Q: What does r²SCAN give for ordered LiTa1.75Nb1.25O8 (P1, triclinic)?
A: The mean distance from Ta to its 5 nearest neighbours is 1.962 Å.

Task: estimate the r²SCAN result for TaW5As6 (Amm2).
Answer: mean distance from Ta to its 5 nearest neighbours 2.589 Å

Task: estimate the r²SCAN result for In4TaNb3O16 (C2).
Answer: mean distance from Ta to its 5 nearest neighbours 1.988 Å and mean distance from Nb to its 5 nearest neighbours 1.965 Å